Calculated properties

When Zr2GeSn (P3m1) is calculated with DFT (PBE) (remark: doubtful), the volume is 24.1 Å3/atom.